DFT results

Formula	Symmetry	Method	Result
Ag2GaSbS4	Pmn2_1	r2SCAN	hole effective mass along b 0.78 mₑ; hole mass parallel to the c-axis 0.89 mₑ; effective mass of holes in the a direction 1.2 mₑ
Cs2Cu2PaS4	C2/m	r2SCAN+rVV10	hole effective mass along b 0.34 mₑ; effective mass of holes at 20° to the c-axis 3.7 mₑ; effective hole mass 5° away from the [101] direction 8.4 mₑ
C32H30N6O6V2	P-1	r2SCAN+rVV10	effective mass of holes in the a direction 12 mₑ
perovskite CaHfS3	-	r2SCAN	hole effective mass along b 0.26 mₑ; hole mass parallel to the c-axis 0.86 mₑ; effective mass of holes in the a direction 1.2 mₑ
C12H11Cl2N3Zn	P-1	r2SCAN+rVV10	effective hole mass 2° away from the [01−1] direction 2.0 mₑ; hole effective mass mh* at 6° from [100] 10 mₑ
Na2CeTeO6	R-3	r2SCAN	mh* (ab plane) 7.5 mₑ; hole mass parallel to the c-axis 3.5 mₑ
DyZn3P3	P63/mmc	r2SCAN	mh* (ab plane) 0.36 mₑ; hole mass parallel to the c-axis 0.75 mₑ
K2CrPu3O12	C2/m	r2SCAN	effective mass of holes at 16° to the c-axis 2.0 mₑ; mh* (16° from a*) 7.1 mₑ; hole effective mass along b 7.3 mₑ
Ca2PdCl8	C2/m	r2SCAN+rVV10	hole effective mass along b 1.7 mₑ; effective mass of holes at 31° to the ab-plane normal 12 mₑ; effective hole mass 5° away from the [10−1] direction 28 mₑ
C12H30Cl2N2NiO6	P-1	r2SCAN+rVV10	effective mass of holes at 8° to the c-axis 7.8 mₑ; effective hole mass 13° away from the [1−10] direction 35 mₑ; effective hole mass 26° away from the [110] direction 43 mₑ
PbHgIn2I4	C2/m	r2SCAN+rVV10	hole effective mass along b 0.21 mₑ; effective hole mass 18° away from the [10−1] direction 0.88 mₑ; effective hole mass mh parallel to [101] 2.7 mₑ
Mg2Al3TiS8	R-3m	r2SCAN	mh* (ab plane) 18 mₑ; hole mass parallel to the c-axis 23 mₑ
Sb5O6(PO4)	P2_12_12_1	r2SCAN	effective mass of holes in the a direction 9.1 mₑ; hole effective mass along b 12 mₑ; hole mass parallel to the c-axis 17 mₑ
Rb2PBr5	I4mm	r2SCAN+rVV10	mh* (ab plane) 1.2 mₑ
Li3Tl2I5	C2/m	r2SCAN+rVV10	hole effective mass along b 0.61 mₑ; effective hole mass 15° away from the [101] direction 0.68 mₑ; effective hole mass 6° away from the [10−1] direction 0.98 mₑ
K3NdDy2Se6	C2/m	r2SCAN+rVV10	effective mass of holes in the a direction 0.51 mₑ; hole effective mass along b 0.51 mₑ; hole effective mass mh* normal to the (001) plane 2.9 mₑ
ordered Na0.5Li0.5TaS2	P-3m1	r2SCAN	mh* (ab plane) 0.65 mₑ; hole mass parallel to the c-axis 0.51 mₑ
CsLiNpS3	Cmcm	r2SCAN+rVV10	effective mass of holes in the a direction 2.0 mₑ; hole mass parallel to the c-axis 2.8 mₑ; hole effective mass along b 45 mₑ
NaYZnSe3	P2_1/m	r2SCAN+rVV10	effective hole mass 3° away from the [101] direction 0.48 mₑ; hole effective mass along b 1.1 mₑ; effective hole mass 11° away from the [10−1] direction 2.9 mₑ
CeGdCu2O2Se2	P4mm	r2SCAN	mh* (ab plane) 15 mₑ
BiNb3O9	P2_1/m	r2SCAN	hole effective mass along b 1.6 mₑ; hole effective mass mh* at 32° from [100] 2.2 mₑ; effective mass of holes at 32° to the ab-plane normal 3.4 mₑ
C9H12N2O2S	P2_1	r2SCAN+rVV10	hole effective mass mh* at 2° from [100] 4.5 mₑ; hole effective mass along b 6.5 mₑ; effective mass of holes at 2° to the ab-plane normal 21 mₑ
Rb2KAl3F12	R-3m	r2SCAN	mh* (ab plane) 17 mₑ; hole mass parallel to the c-axis 23 mₑ
PdH6C4O4	P2_1/m	r2SCAN+rVV10	hole effective mass along b 0.36 mₑ